DFT results

BiMnVO5 (No. 2) / r2SCAN+U and HSE06 / static dielectric constant κ: 16.2